1. wurtzite GaN, pair made of Zn substituting for Ga and Zn substituting for Ga, charge 0, spin 1, about Cs symmetry, nucleus: Ga with 4 N at 1.93 to 1.95 Å, 1.93 Å from the atom with the most spin: r2SCAN on HSE06 geometries (remark: probably depends on the cell's size; the sign means little, as η is near 1) quadrupole coupling eQVzz/h of ⁶⁹Ga 3.90 MHz